1. monoclinic Ag6 Ca5 Sr1 (P2/m): BLYP density of states within about 0.4 eV of the Fermi level 0.696 states/eV per atom
2. Ba4Sc3O10 (I4/mmm), La substituting for Ba (12-fold site), 1 in 8: AM05 density of states within about 0.4 eV of the Fermi level 0.902 states/eV per atom
3. monoclinic Hf1 S2 Te2 W1 (Cm): HSE06 density of states within about 0.4 eV of the Fermi level 0.376 states/eV per atom
4. inverse Heusler Mn2CoGe (F-43m), Fe substituting for Ge, 1 in 8: r2SCAN (remark: doubtful: the average over energy may be far from the value at the Fermi level itself, and can even change the other way) density of states within about 0.4 eV of the Fermi level 0.547 states/eV per atom, spin polarisation near the Fermi level -32.33 %
5. Mn3Ge (P63/mmc), In substituting for Ge, 16.7% In: HSE06 density of states within about 0.4 eV of the Fermi level 0.502 states/eV per atom, spin polarisation near the Fermi level -54.06 %, net spin moment of the cell 75.67 μB, largest spin moment on one atom 4.282 μB
6. cubic Ni4 U1 Zn1 (F-43m), neutral nickel vacancy, 24-atom supercell: PBEsol+SOC density of states within about 0.4 eV of the Fermi level 1.242 states/eV per atom
7. orthorhombic Ge1 Pt1 Zr1 (Pnma): r2SCAN (remark: doubtful: the average over energy may be far from the value at the Fermi level itself, and can even change the other way) density of states within about 0.4 eV of the Fermi level 0.240 states/eV per atom
8. monoclinic Co1 Fe1 Ni4 (Pm): PBEsol density of states within about 0.4 eV of the Fermi level 1.022 states/eV per atom, spin polarisation near the Fermi level -57.69 %, largest spin moment on one atom 2.715 μB
9. Nb7Mo (P4/mmm), neutral Nb vacancy (site 1 of 4), 32-atom cell: PBEsol density of states within about 0.4 eV of the Fermi level 1.187 states/eV per atom
10. hexagonal Au2 Nb1 (P6/mmm), vanadium replacing niobium, 1-in-9 replacement: r2SCAN+D3(BJ) density of states within about 0.4 eV of the Fermi level 0.390 states/eV per atom, spin polarisation near the Fermi level 17.15 %, largest spin moment on one atom 2.230 μB
11. orthorhombic Hf1 O8 Ru1 W2 (Cmm2), nitrogen replacing oxygen (site 1 of 4), 1-in-16 replacement: PBEsol density of states within about 0.4 eV of the Fermi level 0.284 states/eV per atom
12. trigonal Hf3 S8 Te2 Zr2 (P-3m1): r2SCAN density of states within about 0.4 eV of the Fermi level 0.192 states/eV per atom
13. tetragonal As2 Cu1 O2 Y2 Zn1 (P-4m2), aluminum replacing zinc, 1-in-4 replacement: r2SCAN+SOC density of states within about 0.4 eV of the Fermi level 0.178 states/eV per atom
14. tetragonal Ba1 K2 O4 Pt1 (I-4m2), antimony replacing platinum, 1-in-4 replacement: r2SCAN density of states within about 0.4 eV of the Fermi level 0.708 states/eV per atom
15. tetragonal As1 Pt1 Sr1 (I4<sub>1</sub>md), yttrium replacing strontium, 1-in-10 replacement: r2SCAN density of states within about 0.4 eV of the Fermi level 0.365 states/eV per atom
16. tetragonal Co3 Mo1 Ti4 (P4/mmm): r2SCAN density of states within about 0.4 eV of the Fermi level 0.951 states/eV per atom
17. cubic Ga7 Ni3 (Im-3m), iron replacing nickel, 1-in-12 replacement: HSE06 density of states within about 0.4 eV of the Fermi level 0.255 states/eV per atom
18. CaNiAsN (P4/nmm), Ba substituting for Ca, 1 in 8: v2-sregTM density of states within about 0.4 eV of the Fermi level 0.391 states/eV per atom
19. trigonal Hf1 S6 Ti1 W1 (P312): LDA density of states within about 0.4 eV of the Fermi level 0.561 states/eV per atom, largest spin moment on one atom 0.000 μB
20. monoclinic Co3 Ni1 Si8 (C2/m): PBEsol density of states within about 0.4 eV of the Fermi level 0.275 states/eV per atom
21. trigonal Cu1 Te2 Zr6 (P31m), selenium replacing tellurium, 1-in-12 replacement: PBEsol density of states within about 0.4 eV of the Fermi level 0.705 states/eV per atom
22. tetragonal Al10 Cu2 Mo1 W3 (P4/mmm), neutral tungsten vacancy (next to 8 Al and 4 Cu), 32-atom supercell: PBEsol density of states within about 0.4 eV of the Fermi level 0.258 states/eV per atom
23. monoclinic copper(I) telluride (C2/m), neutral copper vacancy (11-fold site), 24-atom supercell: r2SCAN+D3(BJ) density of states within about 0.4 eV of the Fermi level 0.260 states/eV per atom
24. monoclinic Hf1 S3 Sn1 Te1 (Cm), neutral hafnium vacancy (4-fold site), 24-atom supercell: HISS density of states within about 0.4 eV of the Fermi level 0.016 states/eV per atom